Calculated properties

Crystal & Space group & Theory & Result \\
\hline
Na2ErWO4(PO4) & Ibca & r2SCAN & electrons per atom (filled shells, Er 5d) 1.2; band centre from the valence band top (filled shells, Er 5d) -2.97 eV; electrons per atom (filled shells, W 5d) 3.2; band centre from the valence band top (filled shells, W 5d) -3.18 eV; electrons per atom (filled shells, P 3p) 1.0; band centre from the valence band top (filled shells, P 3p) -4.65 eV \\
DyTiGe & P4/nmm, #129 & r2SCAN & plasma frequency 2.82 eV; rms Fermi velocity 4.15 ×10⁵ m/s; resistivity times mean free path 26.4 ×10⁻¹⁶ Ω m²; lowest plasma frequency 1.75 eV; highest plasma frequency 3.23 eV; resistivity times mean free path along best axis 20.5 ×10⁻¹⁶ Ω m² \\